Calculated properties

According to r²SCAN, CaCu6Si2 (P4/mmm) (remark: +1.36 eV on another face) has an E_ads(H) − E_ads(S) (r2SCAN) of 1.74 eV.

At the r²SCAN level, Mo3Si4 (I4/mmm) (remark: +0.88 eV on another face) shows an E_ads(H) − E_ads(S) (r2SCAN) of 1.88 eV.